[CCSD(T)//ωB97X-D3(BJ)] bimolecular oxidative-addition reaction between CuCl(g) and SiH2Cl2(g) producing Cu(SiH2Cl)Cl2(g) (remark: the same calculation in ωB97M-V missed its lab check on activation energies; its basis overbinds saddles with such heavy atoms, so the barrier is probably too low): activation enthalpy at 298 K relative to the separated reactants on the triplet surface = 248.7 kJ mol⁻¹
[harmonic transition-state theory on r²SCAN+rVV10//rev-vdW-DF2] H2(ads) → 2 H(ads) on Ru(0001) covered with 2.0 CH2CHCHCH2 nm⁻², simulation cell of 1.02 nm² in the surface plane (remark: the same calculation in rev-vdW-DF2 missed its lab check on clean surfaces' barriers): base-10 logarithm of the per-site reverse rate constant in s⁻¹ at 300 °C and unit coverages = 7.0, log10 of the reactive sticking coefficient at 300 °C, neglecting site blocking by the layer = 0.0
[ωB97M(2)//PBE0-D3(BJ)] the gas-phase reaction Mo(OiPr)6 + H2O → Mo(OH)(OiPr)5 + iPrOH (remark: not checked against measurements; the barrier from the reactants' complex may be much higher): ΔH‡ (298 K), one step, relative to separated reactants = 65.2 kJ mol⁻¹
[r²SCAN ΔSCF on r²SCAN+rVV10 geometries] zinc-blende ZnS(110), with one H2S for each top Zn, a third of them split into SH and H, C atom (in C3H9Si; bonded to 3 H and Si; one of 3 alike) of the adsorbed product of the step S-H* + SiMe3(NMe2) → S-SiMe3* + HNMe2, surface coverage 0.82 nm⁻² (remark: not checked against measurements; the surface is metastable, as it has a lower form; the product may have lower forms): ΔBE(C 1s) vs. C bonded to 3 H and 1 Si in Me3SiNMe2(g) = -0.53 eV, initial-state C 1s binding-energy shift vs. C bound to 3 H and Si in gas-phase (dimethylamino)trimethylsilane (DMATMS) = 0.74 eV, C 1s final-state shift relative to C bonded to 3 H and Si in gas-phase DMATMS = -1.27 eV
[r²SCAN+rVV10 + transition-state theory with a kT/h prefactor] threefold-coordinated Si with two C and one N neighbours and an unpaired dangling bond, near the nitrided SiO2/4H-SiC(11-20) interface, 0.6 Å into the 4H-SiC from interface 1, total charge 0, reaction: Si-H + HF → Si-F + H2 (remark: one path at one site in one model; the products have a lower arrangement; not checked against measurements): log10 of the reverse-reaction rate per second with zero-point vibrational energy correction, 125 °C = -9.5, log10 of the reverse-reaction rate per second with zero-point vibrational energy correction, 400 °C = -0.1
[RPBE-D3//r²SCAN+rVV10] adsorbed AsH3 on Si(111):CH3 with every surface Si site bearing one CH3, molecularly adsorbed at 0.87 per nm² (remark: not checked against measurements): adsorption energy E_ads (negative = exothermic) = -0.16 eV
[PBEsol ΔSCF on r²SCAN+rVV10 geometries] pristine hexagonal La2O3(0001) (remark: its lab check passed, but had no case like this; the substrate's O line converged slowly): vacuum-referenced O 1s XPS binding energy of the interior component at a depth of roughly 5 Å (calibrated to a single measured peak) = 533.43 eV
[rev-vdW-DF2] the reaction CH2OH* → HCHO* + H* on Ir(211): transition-state O–H bond length for the bond being broken = 1.38 Å, absolute value of the transition-state imaginary frequency, frozen slab = 1161 cm^-1, Bader charge on the adsorbate in the transition state (net) = -0.21 e, ZPE(TS) − ZPE(reactant state) = -0.20 eV